First-principles data

Q: What does r2SCAN+SOC give for TaMo₃ (Cmcm)?
A: The near-Fermi-level density of states (DOS, window half-width ≈ 0.2 eV) is 0.460 states/eV per atom.